{"compound": "ordered VS1.5Se0.5", "system": "two-dimensional (2D) nanosheet", "method": "r2SCAN", "remark": "doubtful", "CBM depth below vacuum [eV]": 5.46}
{"compound": "La2WS6", "space_group": "No. 148", "system": "pressurized to 4.5 GPa", "method": "optB88-vdW", "remark": "doubtful", "electronic density of states near the Fermi level (within about 0.2 eV) [states/eV per atom]": 0.193}